Calculated properties

Cr8Ir in I4/mmm, uniaxial [001] strain of +1.5%; DFT (r2SCAN); average volume per atom 12 Å3/atom
CrNi6As in P4/mmm; DFT (r2SCAN) (remark: doubtful); near-Fermi-level density of states (DOS, window half-width ≈ 0.2 eV) 1.009 states/eV per atom; spin polarisation near the Fermi level 10.20 %
NiAs-type magnesium sulfide in P63/mmc; DFT (LDA); relative energy vs. the sphalerite-type polymorph -58.92 meV atom⁻¹
C6H3F5O3Se in P-1; rVV10; lowest zone-center optical phonon frequency (negative if imaginary) 16.97 1/cm